We ran PBEsol on Ta₃NbC₅ (space group Cm, No. 8) and found that its N(E) within ~0.2 eV of E_F is 0.396 states/eV per atom.

We ran HISS on CoNi3Sn2 (space group P-3m1) (-3.6% biaxial strain in the (0001) plane) and found that its N(E) within ~0.2 eV of E_F is 0.429 states/eV per atom.

When Ti₂Cu₆B (space group Fm3̄m, No. 225) (keeping the Ti₂Ir₆B lattice) is calculated with r²SCAN, the N(E) within ~0.2 eV of E_F is 0.775 states/eV per atom, the DOS spin polarization near E_F is 27.32 % and the maximum site-projected spin moment is 1.169 Bohr magnetons.

When Mg₂ScCrO₆ (space group C2/m, No. 12) is calculated with PBEsol, the N(E) within ~0.2 eV of E_F is 0.297 states/eV per atom, the DOS spin polarization near E_F is 100 % and the maximum site-projected spin moment is 1.117 Bohr magnetons.

When Fe3CoSi4 (space group R3) (+2.4% biaxial strain in the (0001) plane) is calculated with HSE06, the N(E) within ~0.2 eV of E_F is 0.180 states/eV per atom, the DOS spin polarization near E_F is 46.23 % and the maximum site-projected spin moment is 1.877 Bohr magnetons.

We ran r²SCAN on CrMn₃Ni₂ (space group Amm2, No. 38) (+1.6% isotropic strain within the (001) plane) and found that its N(E) within ~0.2 eV of E_F is 1.293 states/eV per atom, its E_strained − E_unstrained is 7.408 meV/atom and its half-trace of the in-plane stress tensor (compression negative) is 6.928 GPa.

We ran HISS on Co4Pt5Cu (space group P4/mmm) (+1% biaxial strain in the (001) plane) and found that its N(E) within ~0.2 eV of E_F is 0.326 states/eV per atom, its DOS spin polarization near E_F is -35.64 % and its maximum site-projected spin moment is 2.461 Bohr magnetons.

When Ta4AuC2As (space group P-6m2) (-1.6% biaxial strain in the (0001) plane) is calculated with PBEsol, the N(E) within ~0.2 eV of E_F is 0.407 states/eV per atom, the E_strained − E_unstrained is 5.848 meV/atom and the half-trace of the in-plane stress tensor (compression negative) is -3.968 GPa.

When YbNi₂As₂ (space group I4/mmm, No. 139) (-1% isotropic strain within the (100) plane) is calculated with HSE06, the N(E) within ~0.2 eV of E_F is 0.345 states/eV per atom, the E_strained − E_unstrained is 2.377 meV/atom and the half-trace of the in-plane stress tensor (compression negative) is -2.458 GPa.

When BaCaN4 (space group C2) (+4.5% shear strain between [001] and [010]) is calculated with r²SCAN, the N(E) within ~0.2 eV of E_F is 0.444 states/eV per atom, the E_strained − E_unstrained is 3.638 meV/atom and the shearing stress is 1.626 GPa.

We ran v2-sregTM on La₂Zn₃Ag₅ (space group C2, No. 5) and found that its N(E) within ~0.2 eV of E_F is 0.637 states/eV per atom.

When Nb₅MoSn₂ (space group P4̄m2, No. 115) is calculated with PBEsol, the N(E) within ~0.2 eV of E_F is 1.124 states/eV per atom.

When InAu2Sb (space group P21/m) is calculated with LDA, the N(E) within ~0.2 eV of E_F is 0.445 states/eV per atom.

We ran r²SCAN on Pb₄CGe₃ (space group P3m1, No. 156) and found that its N(E) within ~0.2 eV of E_F is 0.265 states/eV per atom, its Voigt–Reuss–Hill shear modulus is 13.32 GPa, its VRH-averaged elastic modulus E is 35.65 GPa, its C11 is 66.94 GPa, its C12 is 31.39 GPa and its C13 is 17.97 GPa.

We ran LDA on RuNi₂Pt₂Pd (space group P4/mmm, No. 123) (-2% isotropic strain within the (001) plane) and found that its N(E) within ~0.2 eV of E_F is 1.562 states/eV per atom, its DOS spin polarization near E_F is -27.58 % and its maximum site-projected spin moment is 0.433 Bohr magnetons.

When Ti₂VRuN₄ (space group P6̄m2, No. 187) (keeping the Ti₂ZrRuN₄ lattice) is calculated with MS-PBEl, the N(E) within ~0.2 eV of E_F is 0.474 states/eV per atom.

When beta-molybdenum monoboride (space group Cmcm, No. 63) (+1.6% [010] uniaxial strain) is calculated with r²SCAN (remark: doubtful: the k-mesh, or the interpolation on it, may be too coarse), the N(E) within ~0.2 eV of E_F is 0.447 states/eV per atom and the ⟨v_F⟩ is 5.914 10⁵ m/s.

When SrTaB₄ (space group P6/mmm, No. 191) is calculated with SOGGA, the N(E) within ~0.2 eV of E_F is 0.268 states/eV per atom.

We ran AM05 on Ta₃B₂ (space group P4/mbm, No. 127) and found that its N(E) within ~0.2 eV of E_F is 0.262 states/eV per atom.

When zincblende cobalt mononitride is calculated with optB88-vdW, the N(E) within ~0.2 eV of E_F is 0.741 states/eV per atom and the ⟨v_F⟩ is 4.923 10⁵ m/s.

We ran r²SCAN on CdIn₇ (space group Fm3̄m, No. 225) (remark: doubtful) and found that its N(E) within ~0.2 eV of E_F is 0.343 states/eV per atom.

We ran PBEsol on V₂W₇ (space group P3̄m1, No. 164) and found that its N(E) within ~0.2 eV of E_F is 0.388 states/eV per atom.

When MoIr₂ (space group P6/mmm, No. 191) (keeping the MoNi₂ lattice) is calculated with PBEsol, the N(E) within ~0.2 eV of E_F is 0.666 states/eV per atom.

We ran WC on Fe3Co2Pt (space group P-3m1) (on the lattice of Fe3Co2Ni) and found that its N(E) within ~0.2 eV of E_F is 1.109 states/eV per atom, its DOS spin polarization near E_F is -74.31 % and its maximum site-projected spin moment is 2.684 Bohr magnetons.